DFT results

a-InGaZnO$_4$, Ga atom (bonded to 4 O; 3.10 Å from the defect) at an O vacancy (charge +2; the missing O was bonded to 1 Ga and 3 Zn; nearest metals Zn at 2.1 Å, Zn at 2.1 Å, Ga at 2.1 Å, Zn at 2.3 Å and Ga at 3.1 Å); HSE06 on r2SCAN geometries (remark: such values missed their lab check; a learned potential made the glass); ⁷¹Ga C_Q 14.4 MHz